1. Si2As3PO14 in P1: hybrid DFT (HSE06) (remark: doubtful: it includes the strain energy of another functional's geometry) mixing energy relative to SiP2O7 and SiAs2O7 in the P21/c structure 6.937 meV/atom